DFT results

Task: estimate the RPBE result for a single In adatom at an A step (with a square microfacet) of Co(0001).
Answer: nearest-neighbor Co distance at the step foot 2.69 angstrom, q$_{Bader}$ at the step foot 0.27 e and unsigned Hirshfeld atomic spin moment at the foot of the step 0.12 μ_B